Computed values

| Crystal | Symmetry | Theory | Magnetic moment [Bohr magnetons per atom] |
|---|---|---|---|
| BeY2CaO5 | Pna2_1 | DFT (r2SCAN) | 0.00 |